AgTlGeF6 [P312], -4.5% biaxial strain in the (0001) plane
functional: mBJ
computed minimum direct energy gap: 4.678 eV

ordered AgGaSe0.5S0.5Te [C2], biaxially strained by +1% in the (001) plane, cell otherwise fixed
functional: MACE-MPA-0 (machine-learned potential)
lowest optical phonon frequency at Γ (imaginary shown as negative): 23.61 1/cm

ScClBr2 [C2/m]
functional: r2SCAN+D3(BJ)
enthalpy of formation: -2.3 eV per atom

intermetallic Fe6IrRh2Au3 [C2/m]
functional: HSE06
mean density of states in a window of roughly ±0.4 eV centred on EF: 0.271 states/eV per atom
DOS spin polarization near EF: -41.23 %
highest spin magnetic moment among all atomic sites: 3.579 μ_B
enthalpy of mixing ΔH_mix from the P4/mmm end members Fe2RhAu and Fe2IrAu: -39.47 meV atom⁻¹

BaMgO8S2 [R-3], biaxially strained by +2.4% in the (10-10) plane
functional: r2SCAN
lowest optical phonon frequency at Γ (imaginary shown as negative): 81.67 1/cm
orientationally averaged electronic relative permittivity εr,∞: 2.592
isotropically averaged refractive index n(λ → ∞): 1.610

AsMgSe3 [R-3]
functional: MACE-MPA-0+D3(BJ) (machine-learned potential)
GH: 14.56 GPa
Young's modulus (Voigt–Reuss–Hill average): 37.03 GPa
C11: 71.55 GPa
C12: 21.84 GPa
C13: 10.91 GPa
C33: 33.44 GPa

Ga2Se2Te [I41md]
functional: r2SCANh
computed minimum direct energy gap: 2.777 eV

Mg4SiGe3N8 [P1]
functional: HSEsol
remark: doubtful: it includes the strain energy of another functional's geometry
enthalpy of mixing ΔH_mix from the Pna21 end members MgSiN2 and MgGeN2: 3.305 meV atom⁻¹

indium gold antimonide InAuSb2 [Cmmm]
functional: r2SCAN
atomic volume: 26 Å^3/atom

Ca6SSeTe4 [C2/m]
functional: HSE06
computed minimum direct energy gap: 2.451 eV

ruthenium cobalt nickel silicide RuCo2NiSi8 [P4/mmm], biaxially strained by +1% in the (001) plane
functional: HSE06
remark: doubtful
mean density of states in a window of roughly ±0.4 eV centred on EF: 0.264 states/eV per atom

intermetallic CsAg5Bi2 [P3m1]
functional: BLYP
mean density of states in a window of roughly ±0.2 eV centred on EF: 0.353 states/eV per atom

PbSc2RuO6 [R3], -1% biaxial strain in the (0001) plane
functional: PBEsol
atomic volume: 12 Å^3/atom

PbB2ZrO6 [R-3]
functional: LDA
atomic volume: 12 Å^3/atom

cadmium beryllium zinc sulfide CdBeZn2S4 [P3m1]
functional: PBEsol
remark: without LO-TO splitting
highest phonon wavenumber at q = 0 (without LO–TO splitting): 584 1/cm

intermetallic AgInSn [Ima2]
functional: r2SCAN
atomic volume: 23 Å^3/atom

La2PtAl [Amm2]
functional: rev-vdW-DF2
remark: doubtful: it relaxed to a cell whose proportions differ from the given one's by over 8%
enthalpy of formation: -0.7 eV per atom

Cl3F [Cmc21], 2 GPa
functional: LDA
atomic volume: 18 Å^3/atom

Sc2PdAl6 [P-3m1]
functional: r2SCAN
enthalpy of formation: -0.5 eV per atom

CrMo2Co6Zn3 [Cmmm]
functional: r2SCAN
mean density of states in a window of roughly ±0.4 eV centred on EF: 0.796 states/eV per atom

Ga4GeSb2Te [I-42m]
functional: PBEsol
enthalpy of formation: -0.1 eV per atom

ordered ZnSiP1.5As0.5 [C2]
functional: vdW-DF3-opt2
enthalpy of formation: -0.3 eV per atom

intermetallic MgGa [Pm-3m]
functional: optB86b-vdW
mean density of states in a window of roughly ±0.2 eV centred on EF: 0.355 states/eV per atom
Fermi velocity averaged over the Fermi surface: 14.78 10⁵ m/s
Drude plasma energy ħω_p averaged over directions: 10.69 eV
ρ × λ (directional average): 6.656 10⁻¹⁶ Ω m²

intermetallic Pt5Zn [C2/m]
functional: HSE06
atomic volume: 15 Å^3/atom

ordered AgBTe1.5Se0.5 [C2]
functional: HSE06
maximum zone-centre vibrational frequency of the computational cell: 567.4 1/cm

molybdenum aluminum carbide MoAlC [P4/nmm], fixed NbAlC cell
functional: r2SCAN
(ρλ)_c: 35.05 10⁻¹⁶ Ω m²

ordered Hg0.25Cd0.75S0.5Se0.5 [R3m]
functional: DSH
computed minimum direct energy gap: 1.404 eV

CaHMgSb [P4/nmm]
functional: LDA+SOC
atomic volume: 19 Å^3/atom

ordered CsNaSe0.5Te0.5 [P4mm]
functional: r2SCAN
a-axis length: 5.152 Å
lattice constant c: 8.393 Å
ρ: 3.864 g/cm3
mean nearest-neighbour (NN) spacing: 3.274 Å
mean separation ⟨d⟩ between cesium and its 9 closest neighbors: 3.870 Å

intermetallic Rb2Pt [Fm-3m]
functional: HSE06
computed minimum direct energy gap: 2.361 eV

cadmium oxide CdO [R3m], uniaxial strain ∥ [0001]: -2%
functional: PBEsol
lowest optical phonon frequency at Γ (imaginary shown as negative): 44.93 1/cm

intermetallic NiAu [P4/nmm], 4 GPa
functional: WC
mean density of states in a window of roughly ±0.2 eV centred on EF: 1.040 states/eV per atom
Fermi velocity averaged over the Fermi surface: 2.386 10⁵ m/s
DOS spin polarization near EF: -61.22 %
highest spin magnetic moment among all atomic sites: 0.505 μ_B